Computed values

a-InGaZnO4 (cooling rate 270 K/ps), In atom (neighbours O at 2.09, 2.12, 2.13, 2.22, 2.41 and 2.56 Å; nearest metal Zn at 3.19 Å; 3.37 Å from the defect) at an O vacancy (charge +2; the missing O was bonded to 1 In, 1 Ga and 2 Zn; nearest metals Zn at 1.6 Å, In at 2.3 Å, Zn at 2.3 Å, Ga at 2.7 Å and In at 3.4 Å) by HSE06 on r2SCAN geometries (remark: such values missed their lab check, which had only other elements; a learned potential made the glass) → ¹¹⁵In NQCC (C_Q) -196 MHz, EFG asymmetry parameter η 0.76